Computed values

Task: estimate the ωB97X-D3(BJ) result for gaseous FeCpEt(CO)⁻ (doublet, rearranged, anion of: carbonyl(cyclopentadienyl)(ethyl)iron).
Answer: shortest iron–carbon distance 1.714 Å

Task: estimate the ωB97X-D3(BJ) result for gaseous Fe(C4H6)(CO)2⁺ (doublet, cation of: (butadiene)dicarbonyliron) (remark: a ground state's spin is unsure).
Answer: shortest distance from the central iron atom to a ligand carbon atom 1.852 Å, longest Fe–C distance from the central atom to a ligand 2.252 Å, θ(C–Fe–C) 92 degrees and C-Fe-C4H6 angle 134 degrees